DFT results

Crystal  Space group  Case  measured  Theory  Remark  Result
dicobalt silicide  Fm-3m  (001) biaxial strain, ε = -2%  -  r²SCAN  -  density of electronic states g(E) within roughly 0.2 eV on either side of the Fermi level 1.180 states/eV per atom; avg. Fermi velocity vF 3.255 10⁵ m/s; degree of spin polarisation around EF -57.20 %; largest atomic spin magnetic moment 0.493 Bohr magnetons; strain energy 8.015 meV/atom; average in-plane stress (tensile positive) -5.663 GPa
Mg4GeS5  I4  -  -  r²SCAN  without LO-TO splitting  top zone-centre optical mode 294 1/cm
HfZrPtTe6  P3m1  -  -  r2SCAN+D3(BJ)  -  lowest zone-center optical phonon frequency (negative if imaginary) 20.06 1/cm
Cd2SiGeP2Bi2  C2  -  -  BEEF-vdW  -  volume 28.8 Å³ per atom
NaZnAs  P-6m2  -  -  HISS  -  calculated Eg 1.16 eV
TiMo3C2P2  P3m1  -  -  optPBE-vdW  -  volume 12.8 Å³ per atom
TiAg3S4  P-43m  -  -  MACE-MPA-0 (machine-learned potential)  -  isotropic aggregate VP 2.828 km/s; shear sound speed (polycrystalline) 1.557 km/s; elastic Debye temperature θD 169.8 K
MgTiCu2  P4/mmm  -  -  HSE03  -  calculated Eg 0.00 eV
Ca2In3GaTe8  Pm  -  -  r²SCAN  without LO-TO splitting  top zone-centre optical mode 216 1/cm
Y2ZrN3  P-3m1  under an applied pressure of 12 GPa  -  HSE12s  -  lowest zone-center optical phonon frequency (negative if imaginary) 152.0 1/cm
Sr3PbS4  P4/mmm  -  -  GGA-PBEsol  without LO-TO splitting  top zone-centre optical mode 240 1/cm
Cu2ZnBr4  I-42m  -  -  DD-PBE0  -  calculated Eg 3.47 eV
MgSnZn2O4  Pmm2  -  -  r2SCAN-L  -  CBM effective mass 0.59 mₑ
Nb2TiSiC4  P3m1  -  -  PET-OMAD-S (machine-learned potential)  -  G_VRH 67.38 GPa; isotropic Young's modulus in the Voigt–Reuss–Hill (VRH) scheme 180.4 GPa; second-order elastic constant C11 284.8 GPa; second-order elastic constant C12 131.3 GPa; second-order elastic constant C13 132.0 GPa; second-order elastic constant C33 318.8 GPa
CaNb2Ru3  P4/mmm  -  -  OFR2  -  formation enthalpy -0.19 eV/atom
Cd2Zn2S3Se  Pm  -  -  r²SCAN  -  formation enthalpy -0.87 eV/atom
Ti4AlC2S  P-6m2  -  -  HSE06  -  lowest zone-center optical phonon frequency (negative if imaginary) 129.8 1/cm
LaCdSi  I41md  -  -  GGA-PBEsol  -  formation enthalpy -0.51 eV/atom
Y2AuO2  I4/mmm  -  -  r²SCAN  -  density of electronic states g(E) within roughly 0.2 eV on either side of the Fermi level 0.174 states/eV per atom
BaPtTe  P-6m2  -  -  r²SCAN  -  density of electronic states g(E) within roughly 0.2 eV on either side of the Fermi level 0.103 states/eV per atom
NbGaF6  P312  -  -  GGA-PBEsol  -  mass per unit volume 3.084 g/cm³; average nearest-neighbour interatomic distance 1.992 Å; minimum distance from F to its nearest neighbors 1.906 Å; maximum first-shell bond length around fluorine 1.906 Å
Pt3Cu2  R-3m  under an applied pressure of 12 GPa  -  PET-OMat-S (machine-learned potential)  -  lowest zone-center optical phonon frequency (negative if imaginary) 48.58 1/cm
Al4N2AsSb  Pmm2  -  -  r²SCAN  -  a-axis length 3.173 Å; unit-cell edge length b 7.560 Å; length of lattice vector c 5.536 Å; mass per unit volume 4.159 g/cm³; average nearest-neighbour interatomic distance 2.087 Å; mean nearest-neighbour (NN) distance of aluminum for a coordination number of 2 1.964 Å
YHBrI  P63mc  -1% [0001] uniaxial strain  -  LDA  -  strain energy 0.296 meV/atom; tension-positive uniaxial stress -0.345 GPa
MoMn2Pt  P4/mmm  lattice parameters set to CrMn2Pt values  -  GGA-PBEsol  -  average nearest-neighbour interatomic distance 2.582 Å; average distance from the Mo site to its 12 nearest neighbors 2.592 Å
Cu2HgSnTe4  I-42m  strained +2.25% in shear between [110] and [001]  -  HSE06  -  calculated Eg (direct) 0.344 eV
RbMgInBr6  P312  on the lattice of RbCdInBr6  -  r²SCAN  without LO-TO splitting  top zone-centre optical mode 239 1/cm
Hf2Ta3Pt  R-3m  -  -  MS2  -  density of electronic states g(E) within roughly 0.2 eV on either side of the Fermi level 0.707 states/eV per atom
wurtzite BeO  P63mc  +3.6% shear strain between [11-20] and [0001]  unstrained BeO (wurtzite, P63mc): band gap 10.5 eV (approximate value)  LDA  -  calculated Eg 7.54 eV
Si4C3Ge  P-43m  (001) biaxial strain, ε = +3%  -  PBEsol+D3(BJ)  -  strain energy 18.90 meV/atom; average in-plane stress (tensile positive) 8.251 GPa
SrAuZnSi2  I-4m2  -  -  r²SCAN  -  density of electronic states g(E) within roughly 0.2 eV on either side of the Fermi level 0.220 states/eV per atom; polarization-averaged intraband plasma energy 4.981 eV; in-plane Drude plasma frequency 5.260 eV; bare c-axis plasma frequency ωp,c 4.368 eV; (ρλ)_avg over directions 18.42 10⁻¹⁶ Ω m²; ρ0λ within the basal plane 17.27 10⁻¹⁶ Ω m²
KY2F7  Cmmm  -  -  mBEEF  doubtful  mh* (harmonic average over directions) 2.302 mₑ